| Formula | Space group | Case | Method | Volume per atom [A^3/atom] |
|---|---|---|---|---|
| HfZrGeSiO8 | I-4 | -0.8% uniaxial strain parallel to [001] | DFT-PBE | 10.3 |